Simulation summary

Q: What does r²SCAN on r²SCAN+rVV10 geometries give for a C atom (bonded to 2 H, O and C) of intact adsorbed BuOH on bare TiN(100) surface (coverage 0.86 per nm²)?
A: The Bader charge on C in the ground state is 0.48 e.

Q: What does r²SCAN on r²SCAN+rVV10 geometries give for a C atom (bonded to 2 H, N and C) of intact adsorbed BuNH2 on a-Al₂O₃ functionalized with OH at 7.2 groups/nm² (coverage 0.90 per nm²) (remark: one small patch, and a learned potential made the glass; the surface is metastable, as it has a lower form)?
A: The Bader charge on C in the ground state is 0.32 e, the atoms-in-molecules (AIM) charge on C with the core vacancy present and its charge counted is -0.74 e and the number of electrons gained by the adsorbate on core-hole formation from Bader analysis, which overestimates the charge transfer is 0.10.

Q: What does r²SCAN on r²SCAN+rVV10 geometries give for a C atom (in C13H17HfO; bonded to 3 H and O) of reacted Hf(MeCp)2Me(OMe) (split into C13H17HfO (on Ru) and CH3 (on Ru)) on pristine Ru(0001) (coverage 0.63 per nm²) (remark: other products may be lower)?
A: The Bader charge on C in the ground state is 0.47 e, the atoms-in-molecules (AIM) charge on C with the core vacancy present and its charge counted is -0.58 e and the number of electrons gained by the adsorbate on core-hole formation from Bader analysis, which overestimates the charge transfer is 0.57.

Task: estimate the r²SCAN on r²SCAN+rVV10 geometries result for a C atom (in a molecule with no bond to the surface; bonded to 2 H and 2 C) of intact adsorbed (3-aminopropyl)triethoxysilane on a-SiO₂ functionalized with OH at 4.1 groups/nm² (coverage 0.69 per nm²) (remark: one small patch, and a learned potential made the glass; the surface is metastable, as it has a lower form).
Answer: Bader charge on C in the ground state 0.04 e, atoms-in-molecules (AIM) charge on C with the core vacancy present and its charge counted -1.07 e and number of electrons gained by the adsorbate on core-hole formation from Bader analysis, which overestimates the charge transfer 0.06

Q: What does r²SCAN on r²SCAN+rVV10 geometries give for a C atom (bonded to 2 H, O and C; one of 3 alike) of intact adsorbed (3-aminopropyl)triethoxysilane on hydroxylated (1̄11) surface of monoclinic HfO₂ with 2.3 terminal and 2.3 bridging OH groups per nm² (coverage 0.76 per nm²) (remark: partly dissociated, with a bond stretched by over 18%; a bond of the surface opens)?
A: The Bader charge on C in the ground state is 0.54 e, the atoms-in-molecules (AIM) charge on C with the core vacancy present and its charge counted is -0.54 e, the number of electrons gained by the adsorbate on core-hole formation from Bader analysis, which overestimates the charge transfer is 0.11 and the full span of initial-state C 1s XPS shifts within the set of like atoms (highest − lowest) is 0.37 eV.

Task: estimate the r²SCAN on r²SCAN+rVV10 geometries result for a C atom (bonded to 3 H and C; one of 3 alike) of gaseous tris(methylcyclopentadienyl)yttrium (Y(MeCp)3) (isolated molecule).
Answer: Bader charge on C in the ground state 0.03 e and atoms-in-molecules (AIM) charge on C with the core vacancy present and its charge counted -1.11 e

Task: estimate the r²SCAN on r²SCAN+rVV10 geometries result for a C atom (bonded to 3 H and F) of intact adsorbed CH3F on p(2×2) asymmetric-dimer reconstruction of clean Si(100) (coverage 0.85 per nm²).
Answer: Bader charge on C in the ground state 0.31 e

Q: What does r²SCAN on r²SCAN+rVV10 geometries give for a C atom (bonded to H, N and C, and to Ir of the surface; one of 2 alike) of intact adsorbed pyridine on pristine Ir(111) (coverage 0.98 per nm²)?
A: The Bader charge on C in the ground state is 0.33 e, the atoms-in-molecules (AIM) charge on C with the core vacancy present and its charge counted is -0.78 e and the number of electrons gained by the adsorbate on core-hole formation from Bader analysis, which overestimates the charge transfer is 0.86.

Task: estimate the r²SCAN on r²SCAN+rVV10 geometries result for a C atom (bonded to H, 2 C and Hf; one of 5 alike) of intact adsorbed HfCp(NMe2)3 on bare NiAl(110) surface (coverage 1.08 per nm²) (remark: the hole is probably overscreened in this small cell; a charge-transfer final state, so the main line may lie higher).
Answer: atoms-in-molecules (AIM) charge on C with the core vacancy present and its charge counted -1.31 e and number of electrons gained by the adsorbate on core-hole formation from Bader analysis, which overestimates the charge transfer 0.66

Q: What does r2SCAN give for interstitial O in 4H-SiC (P63mc) (4H polytype, charge -2, atom: C with 4 Si at 1.82 to 1.95 Å and 1 O at 2.31 Å, 2.3 Å from the defect)?
A: The ground-state Bader charge of C is -2.71 e and the Δq_Bader(C) relative to the pristine bulk is 0.02 e.

Task: estimate the r²SCAN on r²SCAN+rVV10 geometries result for a C atom (bonded to 2 H and 2 C; C-C 1.52 Å) of intact adsorbed BuNH2 on pristine Mo(110) (coverage 0.89 per nm²) (remark: the hole is probably overscreened in this small cell).
Answer: atoms-in-molecules (AIM) charge on C with the core vacancy present and its charge counted -1.07 e and number of electrons gained by the adsorbate on core-hole formation from Bader analysis, which overestimates the charge transfer 0.35

Q: What does r²SCAN on r²SCAN+rVV10 geometries give for a C atom (in CH3S; bonded to 3 H and S) of reacted MeSH (split into CH3S (on Ru) and H (on Ru)) on bare RuAl(110) surface (coverage 1.00 per nm²) (remark: other products may be lower)?
A: The Bader charge on C in the ground state is -0.14 e, the atoms-in-molecules (AIM) charge on C with the core vacancy present and its charge counted is -1.13 e and the number of electrons gained by the adsorbate on core-hole formation from Bader analysis, which overestimates the charge transfer is 0.63.

Task: estimate the r²SCAN on r²SCAN+rVV10 geometries result for a C atom (in C2H7AlN; bonded to 3 H and C) of the adsorbed product of the step N-AlEt2* + NH3 → N-AlEt(NH2)* + C2H6 (earlier: AlEt3 monomer binds at N-H and loses Et as C2H6) on AlN(101̄0) with coadsorbed NH₂ and H, one on each first-layer Al and N atom, respectively (coverage 1.08 per nm²) (remark: the product may have lower forms).
Answer: Bader charge on C in the ground state -0.01 e, atoms-in-molecules (AIM) charge on C with the core vacancy present and its charge counted -1.07 e and number of electrons gained by the adsorbate on core-hole formation from Bader analysis, which overestimates the charge transfer 0.12

Task: estimate the r²SCAN on r²SCAN+rVV10 geometries result for a C atom (in C3H8Si; bonded to 2 H and Si, and to Si of the surface) of reacted SiMe3Cl (split into C3H8Si (on N and Si), H (on N) and Cl (on Si)) on bare β-Si3N4(0001) (coverage 0.67 per nm²) (remark: the surface is metastable, as it has a lower form; other products may be lower).
Answer: Bader charge on C in the ground state -1.45 e, atoms-in-molecules (AIM) charge on C with the core vacancy present and its charge counted -1.72 e and number of electrons gained by the adsorbate on core-hole formation from Bader analysis, which overestimates the charge transfer 0.25